DFT results

monoclinic barium calcium iodide (BaCaI<sub>4</sub>) [P2/c, No. 13] / r²SCAN / electronic permittivity by r2SCAN 3.64